Br + Ga(C2H5)3 → HBr + Ga(C2H4)(C2H5)2 (abstraction, gas phase) was studied in ωB97X-D3(BJ), where its q_Ga (Hirshfeld, product 1) equals 0.42 e, its r(Br–H) for the bond formed in the second product equals 1.42 Å, its Br–H Mayer bond order in the second product (new bond) equals 0.99 and its partial atomic charge of bromine in the second product (Hirshfeld method) equals -0.10 e.